| crystal | space group | system | functional | remark | result |
|---|---|---|---|---|---|
| wurtzite InN | P63mc | Zr on In's site, charge +1, no free-carrier scattering, 1e20 defects/cm³ | HSE06 (partly with r2SCAN force constants) + T-matrix and Boltzmann transport | the same calculation in r2SCAN missed its lab check on dopants that give free carriers | average phonon-defect scattering rate at 0.5 THz due to the mass difference only 0.00075 ns⁻¹; average phonon-defect scattering rate at 1 THz due to the mass difference only 0.012 ns⁻¹; average phonon-defect scattering rate at 1.5 THz due to the mass difference only 0.065 ns⁻¹; average phonon-defect scattering rate at 2 THz due to the mass difference only 0.23 ns⁻¹; average phonon-defect scattering rate at 3 THz due to the mass difference only 3.0 ns⁻¹; average phonon-defect scattering rate at 4 THz due to the mass difference only 5.9 ns⁻¹ |
| interstitial H in amorphous In-Ga-Zn oxide (In:Ga:Zn = 5:1:6) | - | 162-atom sample no. 2 | HSE06 + transition-state theory with r2SCAN prefactors | a learned potential made the glass; the activation energy is too high, to judge by measurements | log₁₀(D₀ / cm² s⁻¹) for charge state +1, 100–400 °C -2.2 |
| SiH2F-SiH3 silicon model cluster with its Si-Si bond oxidized by H2O2 + F⁻ in aqueous solution | - | 3 further explicit waters, etchant at 1 mol/L, its parts already together, multistep oxidation | DLPNO-CCSD(T)/CBS//B3LYP-D4 plus ωB97M-V/SMD solvation | this method missed its lab check | effective activation Gibbs energy at 25 °C (maximum rise above the lowest preceding minimum, reactants and off-path minima included) 44.6 kJ mol⁻¹; log₁₀(k_TST/s⁻¹) per bond (25 °C, [preassociated etchant] = 1 M) 5.0 |
| HfO2 | Pca21 | N on O's site next to Si on Hf's site, charge +3, at a 3-fold site of O, C1 symmetry, local vibrational mode: the highest of 2 | RPBE at r2SCAN's lattice | its lab check passed, but had no case like this | wave number within the harmonic approximation 927 cm^-1 |
| gas-phase proton-transfer reaction Ta(CH3O)(CH3)2Cl2 + CH3OH → Ta(CH3O)2(CH3)Cl2 + CH4 | - | - | PW6B95-D3(BJ)//ωB97X-D3(BJ) | the same calculation in ωB97M-V missed its lab check on activation energies | singlet TS enthalpy relative to isolated reactants (T = 298 K) 16.9 kJ mol⁻¹ |
| gaseous Pt(OH)(Me-amd) | - | name: (N,N'-dimethylacetamidinato)(hydroxo)platinum | ωB97M-V without VV10//ωB97X-D3(BJ) | not checked against measurements | isotropic static electronic polarizability 16.2 Å^3 |
| interstitially incorporated Li in amorphous TaC | - | relaxed from the largest voids, mean over sites | r²SCAN | this method missed its lab check; a learned potential made the glass; the glass settled further at some sites; single hops understate the barrier to diffusion | minimum single-hop barrier 1.66 eV |
| non-crystalline In–Ga–Zn oxide with [In]:[Ga]:[Zn] = 2:3:1 | - | O atom (bonded to 2 Ga and 1 Zn at 1.80 to 2.14 Å), defect-free, quenched sample 7 | r²SCAN | such values missed their lab check; a learned potential made the glass | ¹⁷O NMR quadrupolar coupling parameter C_Q -3.64 MHz; ηQ 0.75 |
| non-crystalline In–Ga–Zn oxide with [In]:[Ga]:[Zn] = 1:1:2 | - | Ga atom (bonded to 4 O; 3.29 Å from the defect) at an O vacancy (charge 0; the missing O was bonded to 2 In and 2 Zn; nearest metals Zn at 1.6 Å, In at 1.9 Å, In at 2.4 Å, Zn at 2.6 Å and Ga at 3.3 Å) | LAK on r2SCAN geometries | such values missed their lab check; a learned potential made the glass | ⁷¹Ga quadrupole coupling C_Q (eQV_zz/h) 11.5 MHz |
| a shorted capacitor of wurtzite Al0.67Sc0.33N (0001) between W(110) electrodes | - | 8 cation planes thick, ordered alloy with zigzag chains of the rarer cation, bcc W strained to fit the film, abrupt single-domain model, with 1/3 N removed for each outermost cation at its top interface, polarized toward the top interface | HSE06 band edges on the r2SCAN+rVV10 line-up | this method missed its lab check | Φn (P pointing away from the interface) 1.33 eV; EC − EF at the interface that the polarisation points towards 1.48 eV; hole SBH at the interface on the tail side of the polarization vector 2.91 eV; hole SBH at the interface on the head side of the polarization vector 2.76 eV |
| β-Si3N4(0001) surface terminated with 6.0 NH2 and 6.0 NH per nm² | - | band of the symmetric N-H stretch of weakly hydrogen-bonded NH2 bonded to Hf and Si (one mode per cell) at the reacting site after the step N-H* + HfBr4 → N-HfBr3* + HBr, 1.5 nm² cell | rev-vdW-DF2 | not checked against measurements; the product may have lower forms | IR intensity per cell from the dynamic dipole normal to the surface 0.1 km/mol |
| ScF3(100) (6-fold coordinated site) | - | top Sc atom (originally bonded to 6 F) carrying 1 NH3, 1.62 nm² cell | r2SCAN+rVV10 | a state may be metastable | Bader atomic charge of Sc 2.26 e; combined Bader charge of the ligands 0.10 e; outward relaxation of the Sc atom -0.21 Å; shortest bond distance from the Sc atom to the surface 1.97 Å; residual coordination number of the Sc atom to the surface 5 |
| hexagonal NbSi2 | P6_222, hexagonal | vacancy-mediated Bi diffusion, on Si's site, paired with a vacancy of Si | PBEsol on r2SCAN geometries | not checked against measurements | Eb(solute–vacancy), with Eb > 0 for attraction 0.90 eV |
| hexagonal HfB2 | P6/mmm, hexagonal | added Al atom, having taken the site of one B, which it pushed off | r²SCAN | - | atomic magnetic moment of aluminum 0 Bohr magnetons; relaxation volume 24.1 Å^3; shortest Al-B interatomic distance 2.02 Å; shortest Al-Hf interatomic distance 2.60 Å |
| bare β-Ga2O3(010) | - | ordered monolayer of the carboxylic acid C13H26O2 (R-COOH → RCOO* + H*, R = dodecyl, H* on a surface anion), 2.91 molecules per nm², 2 per cell | r2SCAN+rVV10 on rev-vdW-DF2 geometries | not checked against measurements; the uncoated surface has a lower, rebuilt form | energy of reaction per attached molecule starting from the unfunctionalised substrate and the gas (negative if downhill) -3.74 eV |
| a-InZnO (In:Zn = 1:5) | - | O atom (bonded to 1 In and 3 Zn at 2.02 to 2.30 Å), defect-free, quenched sample 3 | HSE06 on r2SCAN geometries | such values missed their lab check; a learned potential made the glass; the sign means little, as η is near 1 | ¹⁷O NMR quadrupolar coupling parameter C_Q -2.61 MHz |
| arsenic impurity at the CSL Σ5 (310)[001] symmetric tilt boundary in fcc copper | - | one solute atom per 0.81 nm² | r²SCAN | this method missed its lab check | impurity segregation energy from substitutional solution in bulk copper, energetically most favourable site (negative if bound) -0.65 eV |
| N dangling bond (backed by three Ga) with added OH near the interface of Si3N4 on the polar faces of GaN | - | 1.0 Å into the GaN from interface 2, the N face, (000-1), of GaN against Si3N4 | r²SCAN | one site in one model; the site was built around H, so may be tight; a lower structure may be missing; a nearby site is lower; a lower state of another sort isn't counted; its depth differs with its charge; not checked against measurements | binding energy (positive if bound) relative to a free OH radical, charge 0 before and after 1.99 eV; OH binding energy (positive = bound), free-radical reference, Fermi level at the top of the GaN valence band 1.99 eV; Eb (>0 bound, free OH radical reference) at midgap EF of GaN 1.72 eV; OH dissociation energy to the free OH radical, Fermi level at the conduction-band edge of GaN 0.54 eV |
| reactant complex of the gas-phase abstraction Pt(CH3)2(cod) + Br → Pt(cyclo[CH2CH2CHCHCH2CHCHCH])(CH3)2 + HBr | - | doublet; cod: 1,5-cyclooctadiene | ωB97X-D3(BJ) | - | S − ΣS(free reactants) at 298 K, 1 bar -120.1 J/(mol K); r(Pt–Br) for the extra bond linking the two reactants 2.59 Å; Mayer bond index of the additional Pt–Br bond joining the two reactants 0.73; sum of Hirshfeld charges on the atoms of the first reactant 0.29 e; sum of atomic spin populations over the first reactant 0.67 |
| GaAs(100)-(2×2), ending in As-S pairs | - | band of the As-S stretch of S bonded to As and two Ga (one mode per cell), 1.3 nm² cell | rev-vdW-DF2 | - | wave number (harmonic) 289 cm^-1 |
| saddle point for the gas-phase Co(CH2CHCH2)(CO)3 + SiCl4 → CoCl(CO)3 + SiCl3CH2CHCH2 ligand-exchange reaction | - | triplet path, step 2 of 2 | ωB97X-D3(BJ) | - | distance between the Si and C atoms that become bonded in the reaction 1.93 Å; bond order (Mayer) of the Si–C bond formed on going from reactants to products 1.04 |
| NiAl | Pm-3m | Sb migration by the vacancy mechanism, on Al's site, paired with a vacancy of Al | RPBE on r2SCAN geometries | not checked against measurements; in the lowest pair an atom of Ni has filled the Al vacancy and left its own site empty | Eb(solute–vacancy), with Eb > 0 for attraction 0.64 eV |
| H_i near the Al2O3/4H-SiC(0001) interface | - | 2.4 Å into the amorphous Al2O3 from interface 2, the C face, (000-1), of 4H-SiC against Al2O3, bonded to 1 O at charge +1, bonded to 2 Al at charge -1 | HSE | one site in one model; one charge is only metastable; the H stays a proton, with its electrons on the stack's own atoms; its depth differs with its charge; this method missed its lab check | ε(+1/0) − E_VBM, 4H-SiC 3.89 eV; EC − ε(+1/0) of 4H-SiC -0.76 eV; (+1/0) charge transition level above the a-Al2O3 VBM 6.12 eV; EC − Et (+1/0, a-Al2O3) -0.68 eV; ε(0/-1) − E_VBM, 4H-SiC -0.32 eV; EC − ε(0/-1) of 4H-SiC 3.46 eV |
| gaseous Nb(CH3N(CH3)NH)((CH3)3CN)(N(CH3)2)2 | - | - | ωB97X-D3(BJ) | - | magnitude of the dipole moment 2.57 D |
| cristobalite-like GeSe2 | I-42d, tetragonal | substitutional Pd on the Ge site | r2SCAN+rVV10 | the spin is unsure | number of unpaired electrons (q = -1) 1; number of unpaired electrons (q = -2) 0.0; number of unpaired electrons (q = -3) 1; local magnetic moment on the Pd atom in charge state -1, within its PAW sphere 0.32 Bohr magnetons; local magnetic moment on the Pd atom in charge state -3, within its PAW sphere 0.34 Bohr magnetons |
| amorphous In-Ga-Zn oxide (In:Ga:Zn = 2:1:3) | - | O atom (neighbours Ga at 1.91 Å (which has 4 O), In at 2.16 Å (6 O), In at 2.19 Å (6 O), In at 2.30 Å (6 O)), defect-free, quenched sample 6, 1 eV broadening, energy scale calibrated to ZnO's measured peak | r2SCAN with a full core hole | not checked against measurements; a learned potential made the glass | oxygen K-edge photoabsorption cross section at peak 1 of 2 0.86 Mb; O K-edge XANES peak height (absolute cross section, 2nd of 2 peaks) 1.00 Mb |
| aluminum-doped Hf0.5Zr0.5O2 in the polar Pca2_1 phase, Al on 6.25% of cation sites with compensating V_O on 1.56% of O sites | - | (001) film at +1% biaxial strain, one quasi-random Hf15Zr15Al2O63 cell, uniform polarization reversal with the polar and spacer layers swapping roles | r2SCAN+rVV10 | not checked against measurements | transition-state energy for polarization switching, relative to the initial polar state 22.9 meV per formula unit; ΔE between final and initial polarization states, E_final − E_initial, with dopants kept on their original sites 17.2 meV per formula unit; half the switched polarization along c 38.5 μC cm⁻² |
| H-covered Ge(111) | - | reaction Ga(CH3)3(g) + H* → Ga(CH3)2* + CH4(g) (exchange with a surface group; the two bonds swap partners) at a surface Ge atom, 1.25 nm² cell | HSE06-D3(BJ)//r2SCAN+rVV10 | not checked against measurements | ΔE‡ (from the adsorbed state) 0.99 eV; transition state energy with respect to the isolated reactants 0.45 eV; backward barrier from the adsorbed products 1.88 eV; overall activation energy, largest rise from any state to a later one, with desorption included 0.99 eV |
| reaction Ru(EtCp)(dmpd)* → Ru(CH3C(CH)CHC(CH2)CH3)(EtCp)* + H* on Ru(10-15) precovered with 5.9 CO per nm² | - | 1.69 nm² cell, dmpd: 2,4-dimethylpentadienyl | harmonic transition-state theory on rev-vdW-DF2 | this method missed its lab check on clean surfaces' barriers; the barrier may be too high, as the path starts above the reactants' lowest state; any barrier to entering the layer is left out; may be too fast, as any rise to the separated fragments isn't counted | log₁₀ of the reaction probability per gas-surface collision at 300 °C, without blocking by the layer 0.0 |
| near-interface Si dangling-bond defect backed by one Si and two O in SiO2 on Si(110) | - | 1.4 Å into the amorphous SiO2 from interface 1, total charge 0, reaction: Si-H + NH3 → Si-NH2 + H2 | r²SCAN | one path at one site in one model; an end point may not be fully relaxed; more than one step, with one saddle converged; not checked against measurements | energy of the transition state with respect to a lone neutral passivated site and a free NH3 molecule 1.69 eV |
| clean Si(111)-2×2 with adatoms | - | band of the Si-B stretch of BH3 bonded to Si (one mode per cell) at the reacting site after the step B2H6(g) → BH3* + BH3(g) (at an adatom and the nearest rest atom (bare Si and bare Si)), 1.5 nm² cell | rev-vdW-DF2 | the product may have lower forms | wave number (harmonic) 530 cm^-1 |
| 7-cation-layer free-standing (100) slab of NaCl-type MgO (Fm-3m) | - | 3×3 cell, bare, doped with 1 Be for Mg per 79 Å² cell, dopants in the middle layers | r2SCAN+rVV10 | not checked against measurements | mean doping-induced bond-vector change in cation layer 1 from the surface, averaged over both faces 0.01 Å; mean doping-induced bond-vector change in cation layer 2 from the surface, averaged over both faces 0.01 Å; mean doping-induced bond-vector change in cation layer 3 from the surface, averaged over both faces 0.04 Å; mean doping-induced bond-vector change in cation layer 4 from the surface, averaged over both faces 0.12 Å |